Simulation summary

[r2SCAN] Ru3CoNi2Al6 (I4/mmm), neutral Al vacancy (14-fold site), 24-atom cell: average outward displacement of the defect's nearest neighbors = -0.028 Å, largest host-atom relaxation distance = 0.097 Å
[SevenNet-0 (machine-learned potential)] Hf₃Ba₂O₈ (#12) (remark: without LO-TO splitting): highest Γ-point phonon frequency = 627 cm-1
[HSE06] Y₃AsS₂ (#71), neutral S vacancy, 30-atom cell, μ_i = μ_i(pure element) (remark: doubtful: it includes the strain energy of another functional's geometry): formation energy = 4.46 eV
[r2SCAN] HfNi2Si2 (I4/mmm), Bi substituting for Ni, 1 in 10: energy of substitution = 6.10 eV
[HISS+SOC] ZnCaBa, (100) film, around 14 Å in thickness, indices relative to the ordered structure's axes: calculated band-gap energy = 0.00 eV
[optPBE-vdW] VTa₂N₃ (#187), C replacing N (next to 6 Ta), on 1 of 12 sublattice sites: D(E) averaged from about 0.4 eV below to about 0.4 eV above E_F = 0.278 states/eV per atom
[r2SCAN] AuPd₂Ba₅ (#69), neutral Pd vacancy, supercell of 32 atoms (remark: doubtful: the result may have an error that comes from the set-up or the analysis): average outward displacement of the defect's nearest neighbors = 0.124 Å
[r2SCAN+D3(BJ)-ATM] InGa5P4As2 (Cm), neutral Ga vacancy (site 3 of 5), 36-atom cell, from the pure elements (remark: doubtful: it includes the strain energy of another functional's geometry): formation energy = 4.20 eV
[r2SCAN] TiMo2Al (F-43m), (110) surface, 6.6 Å film: work function = 4.47 eV
[rev-vdW-DF2] InSiS₃ (#162), sheet, N = 3 layers: cleaving energy = 0.29 J m-2
[sX-LDA] beta-ZnP2 (P21/c), Br substituting for Zn (site 1 of 2), 1 in 16 (remark: doubtful): cell spin magnetic moment = 0.000 μB, maximum local spin moment = 0.000 μB
[GW (G₀W₀@r2SCAN)] HfCa₆Se₈ (#225): calculated band-gap energy = 3.51 eV